{"formula": "Cu (copper)", "sg": "Fm-3m", "case": "(111) cleavage with Pd replacing Cu atoms at the fracture plane, Γ_Pd = 4.52 nm⁻² (1 per 4 primitive 2D cells), cell charge q = 0, cleaved between atomic planes spaced by 2.06 Å", "xc": "RPBE on rescaled r2SCAN geometries", "remark": "not checked against measurements", "relaxed work of separation (both faces together) [J/m²]": 2.17}
{"formula": "Al (aluminum)", "sg": "Fm-3m", "case": "(111) cleavage with Co replacing Al atoms at the fracture plane, Γ_Co = 3.63 nm⁻² (1 per 4 primitive 2D cells), cell charge q = 0, cleaved between atomic planes spaced by 2.30 Å", "xc": "RPBE on rescaled r2SCAN geometries", "remark": "not checked against measurements; may be of another magnetic state", "relaxed work of separation (both faces together) [J/m²]": 1.678}
{"formula": "Ru", "sg": "Fm-3m", "case": "cleavage on the (111) plane, cut between atomic planes 2.19 Å apart", "xc": "RPBE on rescaled r2SCAN geometries", "remark": "not checked against measurements", "relaxed work of separation (both faces together, in the 1×1 cell) [J/m²]": 4.33, "rigid work of separation (both faces together, unrelaxed) [J/m²]": 4.53, "peak traction (in rigid separation, estimated at r2SCAN's peak opening) [GPa]": 34.0}
{"formula": "Co (cobalt)", "sg": "P63/mmc", "case": "(0001) cleavage with Y replacing Co atoms at the fracture plane, Γ_Y = 4.78 nm⁻² (1 per 4 primitive 2D cells), cell charge q = 0, cleaved between atomic planes spaced by 1.98 Å", "xc": "PBEsol", "remark": "not checked against measurements", "relaxed work of separation (both faces together) [J/m²]": 2.67}